Computed values

stannite-type Cu2HgSnTe4, Sn-site Co, sublattice concentration 1/4 by HISS (remark: doubtful: the moment doesn't fit the electron count, so bands are partly filled on this k-mesh) => computed width of the largest electronic gap close to EF 0.287 eV, computed gap between the highest occupied and lowest unoccupied levels 0.000 eV, net μ_spin per cell 1.75 Bohr magnetons, maximum local spin moment 2.508 Bohr magnetons